Simulation summary

Within MVS, Ag2MgGeS2Se2 (Fmm2) (remark: doubtful) is found to have a hole effective mass (harmonic mean over directions) of 0.886 m_e.

Within r2SCAN+D3(BJ)-ATM, rhombohedral Li3MoO3F3 (R3, #146) is found to have a low-frequency dielectric constant of 9.4.